Calculations on neutral interstitial Pd (Pdᵢ) in Pd [Fm3̄m] (27-atom supercell, elemental reference states) with GFN1-xTB (tight binding) yield a formation energy E_f of 3.54 eV.
With DFT (r2SCAN), we obtain for neutral antisite Cu on the Sb sublattice (Cu(Sb)) in SrCuSb [P6₃/mmc] (24-atom supercell, elemental reference states) a formation energy E_f of 3.26 eV.
With PBE+D3(BJ), we obtain for neutral antisite Te on the S sublattice (Te(S)) (next to 3 Mo) in MoWS₂Te₂ [P3m1] (24-atom supercell, elemental reference states) a formation energy E_f of 1.20 eV.
With DFT (PBEsol), we obtain for a neutral In vacancy (site 6 of 6) in In2PAs [Pmm2] (24-atom cell, from the pure elements) a formation energy E_f of 3.46 eV.
Calculations on the neutral P vacancy (V(P)) in K₃P [P6₃/mmc] (24-site supercell, μ_K at the K-rich limit) with DFT (PBEsol) (remark: doubtful: it includes the strain energy of another functional's geometry) yield a formation energy E_f of 1.48 eV.
Calculations on the neutral N vacancy (V(N)) (site 1 of 3) in Ga₂AlN₃ [Cmc2₁] (24-atom supercell, elemental reference states) with DFT (PBE) (remark: doubtful: it includes the strain energy of another functional's geometry) yield a formation energy E_f of 4.09 eV.
Calculations on a neutral H interstitial in AlN [F-43m] (54-atom cell, Al-rich) with PBE+D3(BJ) (remark: doubtful: it includes the strain energy of another functional's geometry) yield a formation energy E_f of 3.03 eV.
With DFT (PBEsol), we obtain for the neutral Ga vacancy (V(Ga)) in chalcopyrite CuGaSe₂ (32-atom supercell, elemental reference states) a formation energy E_f of 2.35 eV.
With PET-OMat-S (machine-learned potential), we obtain for the neutral Mo vacancy (V(Mo)) (site 2 of 3) in TiMo₃CN₃ [P3m1] (32-atom supercell, elemental reference states) a formation energy E_f of 3.84 eV.
Calculations on neutral antisite Pt on the Ni sublattice (Pt(Ni)) in PtNi₂ [Immm] (27-site supercell, μ_Pt at the Pt-rich limit) with PET-OMat-S (machine-learned potential) yield a formation energy E_f of 0.02 eV.
Calculations on the neutral In vacancy (V(In)) (site 2 of 2) in InAlGaN₃ [Pmm2] (24-atom supercell, elemental reference states) with SCAN (remark: doubtful: it includes the strain energy of another functional's geometry) yield a formation energy E_f of 5.35 eV.
Calculations on the neutral N vacancy (V(N)) (site 2 of 4) in Ge₃N₄ [P31c] (28-site supercell, μ_Ge at the Ge-rich limit) with PET-MAD-S 1.6+D3(BJ) (machine-learned potential) yield a formation energy E_f of 2.57 eV.
With SevenNet-0 (machine-learned potential), we obtain for neutral antisite Sc on the Sn sublattice (Sc(Sn)) (next to 6 Ag and 3 Sc) in ScAgSn [P31m] (27-atom supercell, elemental reference states) a formation energy E_f of 1.21 eV.
Calculations on the neutral Hf vacancy (V(Hf)) (site 3 of 3) in HfZrN₂ [Pm] (24-atom supercell, elemental reference states) with SevenNet-0 (machine-learned potential) yield a formation energy E_f of 2.83 eV.
With DFT (r2SCAN), we obtain for the neutral Hf vacancy (V(Hf)) (next to 2 C and 4 N) in Hf₂Ti₄C₃N₃ [Cm] (36-atom supercell, elemental reference states) a formation energy E_f of 4.99 eV.
Calculations on the neutral Cd vacancy (V(Cd)) in CdZn₂S₂Se [I4̄m2] (30-atom supercell, elemental reference states) with DFT (r2SCAN) yield a formation energy E_f of 4.10 eV.
Calculations on the neutral Nb vacancy (V(Nb)) in HfNbN₂ [Pmma] (32-atom supercell, elemental reference states) with DFT (PBE) yield a formation energy E_f of 1.50 eV.
Calculations on a neutral O interstitial in Ge7Si [Cmm2] (32-atom cell, Ge-rich) with DFT (PBEsol) yield a formation energy E_f of -2.09 eV.
With PET-OMAD-S (machine-learned potential), we obtain for neutral antisite Ta on the Sn sublattice (Ta(Sn)) in Ta₆SnGe [Pm3̄] (32-atom supercell, elemental reference states) a formation energy E_f of 0.07 eV.
With DFT (PBEsol), we obtain for the neutral Se vacancy (V(Se)) (4-fold site) in BaFe₂Se₃ [Cmcm] (24-atom supercell, elemental reference states) (remark: doubtful: it includes the strain energy of another functional's geometry) a formation energy E_f of 2.64 eV.
With DFT (PBEsol), we obtain for neutral antisite Ca on the Ni sublattice (Ca(Ni)) in C15 CaNi₂ [Fd3̄m] (24-site supercell, μ_Ca at the Ca-rich limit) a formation energy E_f of 2.08 eV.
With DFT (r2SCAN), we obtain for the neutral Li vacancy (V(Li)) in rock salt LiF (54-site supercell, μ_Li at the Li-rich limit) (remark: doubtful: it includes the strain energy of another functional's geometry) a formation energy E_f of 7.34 eV.
Calculations on the neutral Si vacancy (V(Si)) in TiTaSi₂ [P6̄m2] (36-atom supercell, elemental reference states) with PET-MAD-S 1.6 (machine-learned potential) yield a formation energy E_f of 0.90 eV.
With PET-OMat-S (machine-learned potential), we obtain for neutral H in an interstitial position (Hᵢ) in HfZrCN [R3m] (28-atom supercell, elemental reference states) a formation energy E_f of 1.18 eV.
With DFT (PBE), we obtain for the neutral O vacancy (V(O)) (next to 1 Cd and 2 Sn) in CdSnO₃ [C2/m] (30-atom supercell, elemental reference states) a formation energy E_f of 3.30 eV.
Calculations on a neutral Ti vacancy in HfZrTiN3 [Imm2] (30-atom cell, from the pure elements) with DFT (PBEsol) yield a formation energy E_f of 2.69 eV.
With DFT (LDA), we obtain for the neutral C vacancy (V(C)) (next to 4 Ge) in GeSiC₂ [P3m1] (biaxially strained by -1% in the (0001) plane, supercell of 32 atoms, pure-element chemical potentials) (remark: doubtful: it includes the strain energy of another functional's geometry) a formation energy E_f of 1.81 eV.
With DFT (PBEsol), we obtain for neutral antisite Ni on the Co sublattice (Ni(Co)) in HfCoNiSi₂ [I4̄m2] (25-atom supercell, elemental reference states) a formation energy E_f of -0.08 eV.
With DFT (r2SCAN), we obtain for the neutral Mg vacancy (V(Mg)) (site 2 of 3) in Mg₅ZnO₆ [Cmmm] (24-atom supercell, elemental reference states) a formation energy E_f of 8.77 eV.
With PET-OMat-S (machine-learned potential), we obtain for a neutral Al vacancy in Ti6AlTlN2 [Fm-3m] (40-atom cell, from the pure elements) a formation energy E_f of 2.85 eV.
Calculations on neutral antisite Be on the Si sublattice (Be(Si)) in ZrBeSi [P6₃/mmc] (24-atom supercell, elemental reference states) with DFT (r2SCAN) (remark: doubtful: it includes the strain energy of another functional's geometry) yield a formation energy E_f of 1.30 eV.
With DFT (PBEsol), we obtain for the neutral Ti vacancy (V(Ti)) (site 3 of 3) in Ti₃NbCN₃ [R3m] (32-atom supercell, elemental reference states) a formation energy E_f of 4.19 eV.